Crystal; System; Method; Remark; Result
amorphous InGaZnO4; "In atom (bonded to 5 O; to 6 O without the defect; 2.15 Å from the defect) at an O vacancy (charge +2; the missing O was bonded to 3 In and 1 Ga; nearest metals In at 2.2 Å, Ga at 2.4 Å, In at 2.4 Å, In at 2.6 Å and Ga at 3.4 Å)"; LAK on r²SCAN geometries; "such values missed their lab check, which had only other elements; a learned potential made the glass"; ¹¹⁵In C_Q 226 MHz
α-cristobalite SiO2(101) surface with 4.9 single silanols/nm²; etch step (*CH2)SiF2(CH3) + HF(g) + NH3(g) → *CH3 + NH3(g) + SiF3(CH3)(g) (HF breaking the last Si-C back bond, with NH3 as the proton's relay), 1.63 nm² supercell; HSE06-D3(BJ)//r²SCAN+rVV10; not checked against measurements; "relative energy of the separated products (separated reactants = 0) -1.02 eV; E(adsorbed products) − E(separated reactants) -2.05 eV; energy cost of releasing both volatile products from the surface into the gas phase 1.03 eV"
freestanding HfO2 membrane with (011) faces and 8 cation layers, derived from the polar oIII polymorph (Pca2_1); polar axis ∥ c, double-sided H2O adsorption at 3 per 37 Å² per face; one-shot HSE06 on r²SCAN+rVV10 orbitals and geometries; "not checked against measurements; sensitive to the arrangement of H; the k-mesh can miss a band edge"; "ionisation potential at the positive polar surface 5.24 eV; VBM depth below the vacuum level of the negative polar face 7.74 eV; EA of the positively polarized surface 0.85 eV; χ (P⁻ surface) 3.36 eV; computed electronic band gap (counting any surface states) 4.39 eV"
CCC(C)O(ads) → CCCC(ads) + O(ads) on the Ru(10-11) surface; -; rev-vdW-DF2; -; "TS C···O distance (bond cleavage) 2.00 Å; imaginary frequency of the transition state (magnitude, rigid slab) 414 cm⁻¹; total net Bader charge of the adsorbed species in the TS geometry -1.81 e; ΔZPE‡ (forward) -0.05 eV"